Crystal & Symmetry & Theory & Theoretical E$_{g}$ [eV] \\
\hline
Rh$_{2}$PdK$_{2}$O$_{6}$ & #12 & HSE06 & 2.30 \\